TiMoSi2 [Pmm2], In-for-Si substitution (next to 2 Mo, 6 Si and 4 Ti), 1 out of 16 by DFT-LDA → DOS near EF (about ±0.4 eV) 0.505 states/eV per atom
InAlSSe [Pm] by r2SCAN+D4 → mh* (harmonic average over directions) 0.419 m₀
cubic diamond (C), (111) face, d_slab = 6.2 Å, hydrogen termination by GGA-PBEsol → E_vac − E_VBM 3.84 eV
MgAl2(11-20) [P-3m1], 7.4 Å thick layer by DFT-LDA (remark: doubtful) → DOS near EF (about ±0.2 eV) 0.552 states/eV per atom